Within DFT-r2SCAN, Ba2Pd4CuSb3 [P-4m2] is found to have a width of hyperbolic range of 0.00 eV and a mean interband ε2 from 800 to 2500 nm of 22.

Within DFT-r2SCAN, NbW₄Mo [C2/m] is found to have a width of hyperbolic range of 0.00 eV and a mean interband ε2 from 800 to 2500 nm of 29.

Within DFT-r2SCAN, Ca₃Pd₄Zn₄ [Immm] is found to have a width of hyperbolic range of 0.00 eV and a mean interband ε2 from 800 to 2500 nm of 37.

Within DFT-r2SCAN, CrRh₂Pd [P4/mmm] is found to have a width of hyperbolic range of 0.00 eV and a mean interband ε2 from 800 to 2500 nm of 71.

Within DFT-r2SCAN, Mg₃RhGa₂ [Immm] is found to have a width of hyperbolic range of 0.00 eV and a mean interband ε2 from 800 to 2500 nm of 30.

Within DFT-r2SCAN, Sc₆Mg₅Al [Cmmm] is found to have a width of hyperbolic range of 0.00 eV and a mean interband ε2 from 800 to 2500 nm of 23.

Within r²SCAN+rVV10, Sr₄As₂N [I4/mmm] is found to have a width of hyperbolic range of 0.00 eV and a mean interband ε2 from 800 to 2500 nm of 5.0.

Y₂Au₃Al [Fmmm] was studied in DFT-r2SCAN, where its width of hyperbolic range equals 0.00 eV and its mean interband ε2 from 800 to 2500 nm equals 36.

Sc₃Cu₇Zn₂ [R-3m] was studied in DFT-r2SCAN, where its width of hyperbolic range equals 0.00 eV and its mean interband ε2 from 800 to 2500 nm equals 42.

Y₄RhZn₃ [P4/mmm] was studied in DFT-r2SCAN, where its width of hyperbolic range equals 0.00 eV and its mean interband ε2 from 800 to 2500 nm equals 21.

Within DFT-r2SCAN, Mg₃Cu₇Si₄ [C2/m] is found to have a width of hyperbolic range of 0.00 eV and a mean interband ε2 from 800 to 2500 nm of 35.

Within DFT-r2SCAN, Ta₃NbCo₂ [Fmm2] is found to have a width of hyperbolic range of 0.00 eV and a mean interband ε2 from 800 to 2500 nm of 56.